Calculated properties

crystal  theory  remark  minimum bond length from adsorbed-species tantalum to surface nitrogen [Å]  d_min(Ta_ads-Ta_surf) [Å]  minimum bond length from adsorbed-species nitrogen to surface tantalum [Å]  longest intra-adsorbate Ta-Cl bond length [Å]  intramolecular Cl–H bond length of the adsorbed species [Å]  intramolecular Ta–N bond length of the adsorbed species [Å]
Ta(HCl)(NH)Cl adsorbed on N-terminated ε-TaN(10-11)  rev-vdW-DF2  some starts fell apart, so it may be short-lived  2.08  2.77  2.13  2.66  1.32  2.04